DFT results

Task: estimate the HSE06 result for Mn substituting for Fe (MnFe) (site 2 of 2) in Fe4CoNi15 (P4/mmm, no. 123) (with 25% manganese).
Answer: density of states within about 0.4 eV of the Fermi level 0.199 states/eV per atom, spin polarisation near the Fermi level 1.45 %, net spin moment of the cell 28.14 μB and largest spin moment on one atom 3.962 μB

Q: What does PBEsol give for Ag substituting for Au (site 1 of 2) in Sr4Au3Bi (I4/mmm) (1 in 15)?
A: The density of states within about 0.4 eV of the Fermi level is 0.490 states/eV per atom.

Task: estimate the r2SCAN result for ordered Ta0.8Nb0.2W (Cmmm, no. 65).
Answer: density of states within about 0.4 eV of the Fermi level 0.690 states/eV per atom

Q: What does HSE06 give for Mg2IrCuO6 (R3, no. 146)?
A: The density of states within about 0.4 eV of the Fermi level is 0.418 states/eV per atom.